Zr on Sb's site in orthorhombic Sb2Se3 (Pnma) (on the 4c site with 5 Se neighbours at a mean 2.84 Å) was studied in HSE06 (remark: less sure for a partly filled d or f shell; this method missed its lab check), where its ε(+/−) − E$_{v}$ equals 1.16 eV and its E$_{c}$ − ε(+/−) equals 0.29 eV. Within DD-RSH-CAM, Fe on Al's site in rhombohedral LaAlO3 (R-3c) (remark: less sure for a partly filled d or f shell; r2SCAN misplaces the host's 4f levels; the host's gap may be too wide; this method missed its lab check) is found to have an ε(3+/0) − E$_{v}$ of 0.69 eV, an E$_{c}$ − ε(3+/0) of 5.73 eV, an acceptor ionization energy (0/−) of 4.81 eV and an E$_{c}$ − ε(0/−) of 1.61 eV.